DFT results

Ti2AlC (0001) [P63/mmc]/Sb2Te3 (0001) [R-3m]
functional: r2SCAN+rVV10
remark: this method failed a lab check: work of separation
interfacial work of separation: 2.12 J m-2

HfSi2/Ga2AsSb (001) stack
functional: r2SCAN with HSE06 band edges
remark: this method failed a lab check: a barrier's change between two contacts on one III–V crystal; this method failed a lab check: a barrier's change between two nitrides or other such compounds on Si or Ge
n-type barrier height: 0.0324 eV
p-type barrier height: 0.379 eV